Task: estimate the DFT (r2SCAN) result for Sc2GeTe (P63/mmc) (no spin).
Answer: calculated density 5.15 g/cm³, cohesive energy Ec 4.76 eV per atom and density of states at the Fermi level 0.15 per eV per atom

Q: What does DFT (PBEsol) give for Co1 Ge2 Hf1 (Pbam, no. 55)?
A: The calculated density is 10.80 g/cm³, the E_hull (compound itself excluded from the hull) is 18 meV/atom and the density of states at the Fermi level is 0.75 per eV per atom.

Task: estimate the r²SCAN+rVV10 result for CaZrNi2As2 (P-3m1).
Answer: calculated density 6.37 g/cm³, E_hull (compound itself excluded from the hull) -13 meV/atom, cohesive energy Ec 5.00 eV per atom and density of states at the Fermi level 0.37 per eV per atom

Q: What does DFT (r2SCAN) give for Pb1 Si7 (P-43m, no. 215)?
A: The calculated density is 3.79 g/cm³, the E_hull (compound itself excluded from the hull) is 170 meV/atom, the cohesive energy Ec is 4.27 eV per atom and the density of states at the Fermi level is 0.02 per eV per atom.

When TiGe2 (TiSi2 type, Fddd) is measured, the density is 6.69 g/cm³ (X-ray).
Task: estimate the DFT (r2SCAN) result for C49 titanium digermanide.
Answer: calculated density 6.65 g/cm³, E_hull (compound itself excluded from the hull) 39 meV/atom, cohesive energy Ec 4.55 eV per atom and density of states at the Fermi level 0.26 per eV per atom

Measurements on TaSe2 (P63/mmc) find a density of 8.66 g/cm³ (2H).
Task: estimate the r²SCAN+rVV10 result for 2H-tantalum diselenide (P6_3/mmc, no. 194).
Answer: calculated density 8.35 g/cm³ and E_hull (compound itself excluded from the hull) -72 meV/atom

Task: estimate the DFT (r2SCAN) result for Al4 Fe3 Tc2 (P-3m1, no. 164).
Answer: calculated density 6.55 g/cm³, E_hull (compound itself excluded from the hull) 127 meV/atom, cohesive energy Ec 4.79 eV per atom and density of states at the Fermi level 0.53 per eV per atom

When IrSi (Pnma) is measured, the density is 13.065 g/cm³ (X-ray).
Task: estimate the DFT (r2SCAN) result for MnP-type iridium monosilicide.
Answer: calculated density 12.95 g/cm³, E_hull (compound itself excluded from the hull) -28 meV/atom, cohesive energy Ec 6.61 eV per atom and density of states at the Fermi level 0.35 per eV per atom

Q: What does DFT (r2SCAN) give for Hg2 Na5 (C2/c, no. 15)?
A: The calculated density is 4.13 g/cm³, the E_hull (compound itself excluded from the hull) is 12 meV/atom, the cohesive energy Ec is 1.06 eV per atom and the density of states at the Fermi level is 0.38 per eV per atom.

Task: estimate the DFT (r2SCAN) result for Au2 Mg7 Pt2 (I4/mmm, no. 139).
Answer: calculated density 8.20 g/cm³, E_hull (compound itself excluded from the hull) 64 meV/atom, cohesive energy Ec 3.34 eV per atom and density of states at the Fermi level 0.28 per eV per atom

Q: What does DFT (r2SCAN) give for KDyS2 (P63/mmc)?
A: The calculated density is 4.27 g/cm³ and the E_hull (compound itself excluded from the hull) is -204 meV/atom.

In experiments on SnSe2 (P-3m1), the density is 6.01 g/cm³ (trigonal) and the cohesive energy is 3.03 eV per atom (heats of formation).
Task: estimate the r²SCAN+rVV10 result for 1T-tin diselenide (P-3m1, no. 164).
Answer: calculated density 5.82 g/cm³, E_hull (compound itself excluded from the hull) -67 meV/atom and cohesive energy Ec 3.40 eV per atom